Ti3AuC (Cmcm), N dopant on a C site, 1 in 6
functional: MACE-MPA-0 (machine-learned potential)
energy of substitution: -1.94 eV

C15 TiCr2, In dopant on a Ti site, 1 in 8
functional: LAK
remark: doubtful: it includes the strain energy of another functional's geometry
energy of substitution: 1.25 eV